Calculated properties

At the HSE06 + spin-orbit coupling level, electrons in AgBi3O2(PO4)2 (P1) shows a Seebeck coefficient at 300 K (doping 1e+18 per cm³) of -607 μV/K, a Seebeck coefficient at 300 K (doping 1e+19 per cm³) of -410 μV/K, a Seebeck coefficient at 300 K (doping 1e+20 per cm³) of -219 μV/K and a Seebeck coefficient at 300 K (doping 1e+21 per cm³) of -65 μV/K.
At the r2SCAN + spin-orbit coupling level, electrons in the conduction band of tetragonal BaGe2P2 (P42mc, tetragonal) (remark: The undoped crystal's own electrons and holes change the coefficient by 10 μV/K or more up to 10¹⁸ per cm³ at 900 K, and the second set's often at heavier doping and lower temperature too. Those values hang on the gap, and on giving electrons and holes the same relaxation time. r2SCAN usually makes a gap too narrow. HSE06 gives these bands a gap of 1.25 eV) shows a Seebeck coefficient at 300 K (doping 1e+18 per cm³) of -482 μV/K, a Seebeck coefficient at 300 K (doping 1e+19 per cm³) of -289 μV/K, a Seebeck coefficient at 300 K (doping 1e+20 per cm³) of -129 μV/K and a Seebeck coefficient at 300 K (doping 1e+21 per cm³) of -26 μV/K.
According to HSE06 + spin-orbit coupling, hole-type charge carriers in monoclinic ZnBa2O3 (C2/c, monoclinic) (remark: The holes are so heavy that they may hop rather than move in bands, which the calculation assumes) has a Seebeck coefficient at 300 K (doping 1e+18 per cm³) of 755 μV/K, a Seebeck coefficient at 300 K (doping 1e+19 per cm³) of 556 μV/K, a Seebeck coefficient at 300 K (doping 1e+20 per cm³) of 359 μV/K and a Seebeck coefficient at 300 K (doping 1e+21 per cm³) of 169 μV/K.
According to r2SCAN + spin-orbit coupling, electrons in the conduction band of orthorhombic BaCl2O8 (Fddd, orthorhombic) has a Seebeck coefficient at 300 K (doping 1e+18 per cm³) of -435 μV/K, a Seebeck coefficient at 300 K (doping 1e+19 per cm³) of -244 μV/K, a Seebeck coefficient at 300 K (doping 1e+20 per cm³) of -118 μV/K and a Seebeck coefficient at 300 K (doping 1e+21 per cm³) of -103 μV/K.
At the HSE06 + spin-orbit coupling level, hole-type charge carriers in monoclinic VZrO4F (C2/m, monoclinic) (remark: The holes are so heavy that they may hop rather than move in bands, which the calculation assumes) shows a Seebeck coefficient at 300 K (doping 1e+18 per cm³) of 772 μV/K, a Seebeck coefficient at 300 K (doping 1e+19 per cm³) of 573 μV/K, a Seebeck coefficient at 300 K (doping 1e+20 per cm³) of 375 μV/K and a Seebeck coefficient at 300 K (doping 1e+21 per cm³) of 176 μV/K.
According to r2SCAN + spin-orbit coupling, hole-type charge carriers in α-V2Mg2O7 (P21/c, monoclinic) (remark: The holes are so heavy that they may hop rather than move in bands, which the calculation assumes) has a Seebeck coefficient at 300 K (doping 1e+18 per cm³) of 711 μV/K, a Seebeck coefficient at 300 K (doping 1e+19 per cm³) of 512 μV/K, a Seebeck coefficient at 300 K (doping 1e+20 per cm³) of 316 μV/K and a Seebeck coefficient at 300 K (doping 1e+21 per cm³) of 128 μV/K.
At the HSE06 + spin-orbit coupling level, electrons in the conduction band of orthorhombic Pd2Ca2Ge (Fdd2, orthorhombic) shows a Seebeck coefficient at 300 K (doping 1e+18 per cm³) of -22 μV/K, a Seebeck coefficient at 300 K (doping 1e+19 per cm³) of -23 μV/K, a Seebeck coefficient at 300 K (doping 1e+20 per cm³) of -33 μV/K and a Seebeck coefficient at 300 K (doping 1e+21 per cm³) of -44 μV/K.
According to r2SCAN + spin-orbit coupling, hole-type charge carriers in InLiSi2O6 pyroxene (remark: The holes are so heavy that they may hop rather than move in bands, which the calculation assumes) has a Seebeck coefficient at 300 K (doping 1e+18 per cm³) of 732 μV/K, a Seebeck coefficient at 300 K (doping 1e+19 per cm³) of 534 μV/K, a Seebeck coefficient at 300 K (doping 1e+20 per cm³) of 336 μV/K and a Seebeck coefficient at 300 K (doping 1e+21 per cm³) of 146 μV/K.
According to r2SCAN + spin-orbit coupling, holes in La6MoO12 (R-3) (remark: The holes are so heavy that they may hop rather than move in bands, which the calculation assumes) has a Seebeck coefficient at 300 K (doping 1e+18 per cm³) of 793 μV/K, a Seebeck coefficient at 300 K (doping 1e+19 per cm³) of 595 μV/K, a Seebeck coefficient at 300 K (doping 1e+20 per cm³) of 396 μV/K and a Seebeck coefficient at 300 K (doping 1e+21 per cm³) of 198 μV/K.
According to HSE06 + spin-orbit coupling, electrons in YAl2N3 (Cmc21) has a Seebeck coefficient at 300 K (doping 1e+18 per cm³) of -437 μV/K, a Seebeck coefficient at 300 K (doping 1e+19 per cm³) of -244 μV/K, a Seebeck coefficient at 300 K (doping 1e+20 per cm³) of -87 μV/K and a Seebeck coefficient at 300 K (doping 1e+21 per cm³) of -24 μV/K.
According to HSE06 + spin-orbit coupling, electrons in the conduction band of orthorhombic YVO8Se2 (Aem2, orthorhombic) has a Seebeck coefficient at 300 K (doping 1e+18 per cm³) of -716 μV/K, a Seebeck coefficient at 300 K (doping 1e+19 per cm³) of -517 μV/K, a Seebeck coefficient at 300 K (doping 1e+20 per cm³) of -318 μV/K and a Seebeck coefficient at 300 K (doping 1e+21 per cm³) of -110 μV/K.
At the r2SCAN + spin-orbit coupling level, electrons in the conduction band of anti-Ruddlesden-Popper Ba4Sb2O (remark: The undoped crystal's own electrons and holes change the coefficient by 10 μV/K or more up to 10¹⁸ per cm³ at 900 K, and the second set's often at heavier doping and lower temperature too. Those values hang on the gap, and on giving electrons and holes the same relaxation time. r2SCAN usually makes a gap too narrow. HSE06 gives these bands a gap of 0.95 eV) shows a Seebeck coefficient at 300 K (doping 1e+18 per cm³) of -333 μV/K, a Seebeck coefficient at 300 K (doping 1e+19 per cm³) of -152 μV/K and a Seebeck coefficient at 300 K (doping 1e+20 per cm³) of -44 μV/K.